DFT results

1. bixbyite lanthanum oxide, carbon substitutional on lanthanum (C_La), at the 24d position, 6 × O at ⟨d⟩ = 2.45 Å, all Δμ = 0 relative to the elements: HSE06 (remark: a lower state may be missing; a hybrid suits this metal reservoir poorly; not checked against measurements) formation energy with Fermi level in mid gap 6.90 eV, most stable charge with Fermi level in mid gap 1 e, formation energy with Fermi level at valence band top (charge +1) 4.43 eV, formation energy with Fermi level at valence band top (charge -1) 11.54 eV